DFT results

At the r2SCAN with semicore states level, a Zn atom (bonded to 4 O at 1.90 to 2.10 Å) (the lower in coupling of 2 such) in amorphous phase of In-Ga-Zn-O with 1:1:4 cation stoichiometry (pristine structure from quench run 2) (remark: such values missed their lab check; a learned potential made the glass; the sign means little, as η is near 1) shows a QCC C_Q for Zn-67 of -23.4 MHz.

According to binary-encounter-Bethe (BEB) theory on Hartree-Fock orbitals with an ωB97M-V threshold, gaseous ZrCl (name: zirconium monochloride) (remark: not checked against measurements; Hartree-Fock's electronic state may differ from DFT's; a ground state's spin is unsure) has a total electron impact ionisation cross-section at 50 eV of 9.39 Å², a total electron impact ionisation cross-section at 70 eV of 9.30 Å², a total electron impact ionisation cross-section at 100 eV of 8.63 Å², a total electron impact ionisation cross-section at 200 eV of 6.47 Å², a total electron impact ionisation cross-section at 500 eV of 3.65 Å² and a total electron impact ionisation cross-section at 1000 eV of 2.18 Å².

At the r2SCAN on r2SCAN+rVV10 geometries level, one He atom in sp²-bonded a-BN (remark: not checked against measurements; the glass is a bond-switching model) shows a median of ETS − E_gas for permeation over 5 cells (TS: highest point of the easiest path through the glass, gas: free-gas reference state) of 1.10 eV and a median diffusion barrier over 5 cells (highest point on the lowest-barrier path through the glass, relative to the lowest-energy site) of 1.11 eV.

According to B2GP-PLYP-D3(BJ)//ωB97X-D3(BJ), Cl atom loss from gaseous WClBr to form WBr (remark: not checked against measurements; a ground state's spin is unsure) has a bond dissociation energy at 0 K of 4.58 eV.

At the hybrid DFT (HSE06) level, C-doped Janus 2H-WSSe monolayer, C on the S sublattice, free-standing (remark: such values missed their lab check) shows an E(-/2-) - E_VBM of 2.62 eV, an E_CBM - E(-/2-) of -0.38 eV and a (-1/-2) transition level referenced to vacuum of -3.20 eV.

At the r2SCAN+rVV10//rev-vdW-DF2 level, the reaction CCHCCHCO* → CHCCHC* + CO* on Rh(111) (remark: the same calculation in rev-vdW-DF2 missed its lab check; the slab's lower magnetic state isn't used) shows an energy barrier for the surface reaction from the adsorbed initial state of 0.93 eV.

According to r2SCAN on r2SCAN+rVV10 geometries, a Ge atom (in GeH3; bonded to 3 H, and to 3 Cu of the surface) of reacted GeH4 (split into GeH3 (on Cu) and H (on Cu)) on clean Cu(111) surface (areal coverage of 1.14 per square nanometer) (remark: other products may be lower) has a ground-state Bader charge of Ge of 0.78 e, a Ge Bader charge (core-hole state, incl. hole charge) of 0.68 e and a Bader electrons gained by the adsorbate upon core-hole creation (overestimates the charge transfer) of 0.80.

According to transition-state theory on r2SCAN+rVV10, the reaction O-H* + SiH3Me → O-SiH2Me* + H2 (SiH3Me = methylsilane) on amorphous SiO2 with 4.1 OH/nm² (lateral cell area 1.45 nm², under 10 Pa of gas) (remark: this method missed its lab check on sticking probabilities; one patch of a glass that a learned potential made; the slab has a lower form) has a log₁₀ of the net reaction rate per surface site (s⁻¹) at 150 °C, side reactions ignored of -11.0, a log₁₀ of the net reaction rate per surface site (s⁻¹) at 250 °C, side reactions ignored of -8.9, a log₁₀ of the net reaction rate per surface site (s⁻¹) at 350 °C, side reactions ignored of -7.4 and a log₁₀ of the net reaction rate per surface site (s⁻¹) at 450 °C, side reactions ignored of -6.3.

According to DD-PBE0, F_O in amorphous Ga-Zn oxide (Ga:Zn = 5:1) (at an O site with original Ga–O bond lengths of 1.79, 1.88 and 1.91 Å) (remark: a learned potential made the glass; not checked against measurements; one site in one model) has an E_CBM - E(+/-) of 1.18 eV.

According to transition-state theory on HSE06-D3(BJ)//r2SCAN+rVV10, the reaction Ge-H* + SiMe3(NMe2) → Ge-SiMe3* + HNMe2 (SiMe3(NMe2) = (dimethylamino)trimethylsilane) on Si0.5Ge0.5(100)-2×1 surface with one hydrogen atom bonded to each end of every dimer (lateral cell area 1.22 nm², under 10 Pa of gas) (remark: r2SCAN+rVV10 missed its lab check on sticking probabilities; one random arrangement of the alloy) has a log₁₀ of the net reaction rate per surface site (s⁻¹) at 150 °C, side reactions ignored of -7.5, a log₁₀ of the net reaction rate per surface site (s⁻¹) at 250 °C, side reactions ignored of -6.4, a log₁₀ of the net reaction rate per surface site (s⁻¹) at 350 °C, side reactions ignored of -5.7 and a log₁₀ of the net reaction rate per surface site (s⁻¹) at 450 °C, side reactions ignored of -5.1.

At the transition-state theory on ωB97M-V//r2SCAN+rVV10 level, the reaction O-H* + HfCp2Me2 → O-Hf(C5H5)Me2* + CpH (HfCp2Me2 = bis(cyclopentadienyl)dimethylhafnium) at a full inhibitor layer of bis(dimethylamino)dimethylsilane (bound by SiMe2(NMe2)2 + H* → SiC4H12N* + C2H7N; 1.7 per nm²), less one molecule per cell, on amorphous HfO2 with 6.7 OH/nm² (lateral cell area 1.19 nm², under 10 Pa of gas) (remark: not checked against measurements; from a constrained structure, not a true saddle; includes a rearrangement of the surface; one patch of a glass that a learned potential made; with estimated vibrations) shows a log₁₀ of the net reaction rate per surface site (s⁻¹) at 150 °C, side reactions ignored of -15.1, a log₁₀ of the net reaction rate per surface site (s⁻¹) at 250 °C, side reactions ignored of -12.2 and a log₁₀ of the net reaction rate per surface site (s⁻¹) at 350 °C, side reactions ignored of -10.6.

At the r2SCAN+rVV10//rev-vdW-DF2 level, the reaction CH3CH* → CH3C* + H* on Si-terminated C49-TiSi2(021) (axes a < c < b) (remark: the same calculation in rev-vdW-DF2 missed its lab check) shows an energy barrier for the surface reaction from the adsorbed initial state of 0.74 eV.